{"formula": "SrMg₂Pt", "sg": "R3m, no. 160", "xc": "SevenNet-l3i5 (machine-learned potential)", "shear modulus (Hill average) [GPa]": 14.85, "Young's modulus (Hill average) [GPa]": 39.81, "elastic constant C11 [GPa]": 69.67, "elastic constant C12 [GPa]": 38.97, "elastic constant C13 [GPa]": 27.42, "elastic constant C33 [GPa]": 53.83}
{"formula": "Sr₂K₂NiO₂Se₂", "sg": "I4/mmm, no. 139", "xc": "DFT (r2SCAN)", "remark": "doubtful", "shear modulus (Hill average) [GPa]": 31.03, "Young's modulus (Hill average) [GPa]": 77.96, "elastic constant C11 [GPa]": 96.60, "elastic constant C12 [GPa]": 51.33, "elastic constant C13 [GPa]": 24.46, "elastic constant C33 [GPa]": 90.99}
{"formula": "ScWN₃", "sg": "Pmc2₁, no. 26", "xc": "PET-MAD-S 1.6 (machine-learned potential)", "shear modulus (Hill average) [GPa]": 66.44, "Young's modulus (Hill average) [GPa]": 176.3, "Poisson's ratio (Hill average)": 0.327, "longitudinal speed of sound in a polycrystal [km/s]": 5.826, "transverse speed of sound in a polycrystal [km/s]": 2.956, "elastic Debye temperature [K]": 432.9}
{"formula": "CdHg₂ZnTe₄", "sg": "I4̄, no. 82", "xc": "DFT (PBEsol)", "shear modulus (Hill average) [GPa]": 16.05, "Young's modulus (Hill average) [GPa]": 42.90, "elastic constant C11 [GPa]": 56.43, "elastic constant C12 [GPa]": 37.11, "elastic constant C13 [GPa]": 37.26, "elastic constant C33 [GPa]": 56.68}
{"formula": "Rb₃LuBr₆", "sg": "R3̄, no. 148", "xc": "PET-OMat-S+D3(BJ) (machine-learned potential)", "shear modulus (Hill average) [GPa]": 3.20, "Young's modulus (Hill average) [GPa]": 8.89, "elastic constant C11 [GPa]": 25.38, "elastic constant C12 [GPa]": 14.15, "elastic constant C13 [GPa]": 8.70, "elastic constant C33 [GPa]": 14.65}
{"formula": "Cs2ZnF4", "sg": "I4/mmm", "xc": "PET-MAD-S 1.6 (machine-learned potential)", "shear modulus (Hill average) [GPa]": 15.82, "Young's modulus (Hill average) [GPa]": 41.42, "elastic constant C11 [GPa]": 63.46, "elastic constant C12 [GPa]": 27.06, "elastic constant C13 [GPa]": 22.25, "elastic constant C33 [GPa]": 56.63}
{"formula": "NaInS₂", "sg": "R3m, no. 160", "xc": "PET-OMat-S (machine-learned potential)", "shear modulus (Hill average) [GPa]": 19.29, "Young's modulus (Hill average) [GPa]": 50.77, "elastic constant C11 [GPa]": 92.18, "elastic constant C12 [GPa]": 36.42, "elastic constant C13 [GPa]": 17.86, "elastic constant C33 [GPa]": 88.00}
{"formula": "Cd₂Hg₂ZnS₅", "sg": "Imm2, no. 44", "xc": "PET-OMat-S (machine-learned potential)", "shear modulus (Hill average) [GPa]": 18.79, "Young's modulus (Hill average) [GPa]": 50.55, "Poisson's ratio (Hill average)": 0.345, "longitudinal speed of sound in a polycrystal [km/s]": 3.760, "transverse speed of sound in a polycrystal [km/s]": 1.829, "elastic Debye temperature [K]": 208.8}
{"formula": "NaFeS₂", "sg": "C2/m, no. 12", "xc": "hybrid DFT (HSE06)", "remark": "not the ground state; doubtful: it relaxed to a cell whose proportions differ from the given one's by over 8%", "shear modulus (Hill average) [GPa]": 23.69, "Young's modulus (Hill average) [GPa]": 59.75, "highest zone-centre vibration of the computed cell [cm⁻¹]": 463.3, "Poisson's ratio (Hill average)": 0.261, "longitudinal speed of sound in a polycrystal [km/s]": 4.766, "transverse speed of sound in a polycrystal [km/s]": 2.711}
{"formula": "Au₂Ag₃In", "sg": "P6̄m2, no. 187", "xc": "SevenNet-l3i5 (machine-learned potential)", "shear modulus (Hill average) [GPa]": 13.22, "Young's modulus (Hill average) [GPa]": 37.94, "elastic constant C11 [GPa]": 105.3, "elastic constant C12 [GPa]": 89.37, "elastic constant C13 [GPa]": 90.18, "elastic constant C33 [GPa]": 138.3}
{"formula": "Ti₇Au", "sg": "P4/mmm, no. 123", "xc": "GFN1-xTB (tight binding)", "shear modulus (Hill average) [GPa]": 61.45, "Young's modulus (Hill average) [GPa]": 162.1, "elastic constant C11 [GPa]": 237.3, "elastic constant C12 [GPa]": 95.47, "elastic constant C13 [GPa]": 115.9, "elastic constant C33 [GPa]": 216.8}
{"formula": "Cd₃ZnTeS₃", "sg": "Pmm2, no. 25", "xc": "Stillinger-Weber (force field)", "shear modulus (Hill average) [GPa]": 35.47, "Young's modulus (Hill average) [GPa]": 89.50, "highest zone-centre vibration of the computed cell [cm⁻¹]": 413.3, "energy of mixing from Cd3ZnS4 and Cd3ZnTe4 in the Pmm2 structure [meV/atom]": 17.55, "Poisson's ratio (Hill average)": 0.262, "longitudinal speed of sound in a polycrystal [km/s]": 4.657}
{"formula": "GeCdSn₂SbAs₃", "sg": "Cm, no. 8", "xc": "PET-OMat-S (machine-learned potential)", "shear modulus (Hill average) [GPa]": 7.42, "Young's modulus (Hill average) [GPa]": 20.81, "Poisson's ratio (Hill average)": 0.402, "longitudinal speed of sound in a polycrystal [km/s]": 2.953, "transverse speed of sound in a polycrystal [km/s]": 1.198, "elastic Debye temperature [K]": 128.8}
{"formula": "V5Pt", "sg": "C2/m", "xc": "PET-MAD-S 1.6 (machine-learned potential)", "shear modulus (Hill average) [GPa]": 65.44, "Young's modulus (Hill average) [GPa]": 175.2, "Poisson's ratio (Hill average)": 0.339, "longitudinal speed of sound in a polycrystal [km/s]": 5.394, "transverse speed of sound in a polycrystal [km/s]": 2.662, "elastic Debye temperature [K]": 373.8}
{"formula": "MgHg₃SeTe₃", "sg": "R3m, no. 160", "xc": "PET-MAD-S 1.6 (machine-learned potential)", "shear modulus (Hill average) [GPa]": 12.56, "Young's modulus (Hill average) [GPa]": 34.14, "elastic constant C11 [GPa]": 61.63, "elastic constant C12 [GPa]": 30.68, "elastic constant C13 [GPa]": 27.22, "elastic constant C33 [GPa]": 69.03}
{"formula": "CdZnPbO₄", "sg": "Imma, no. 74", "xc": "DFT (PBEsol)", "shear modulus (Hill average) [GPa]": 46.15, "Young's modulus (Hill average) [GPa]": 123.8, "Poisson's ratio (Hill average)": 0.341, "longitudinal speed of sound in a polycrystal [km/s]": 4.908, "transverse speed of sound in a polycrystal [km/s]": 2.412, "elastic Debye temperature [K]": 339.3}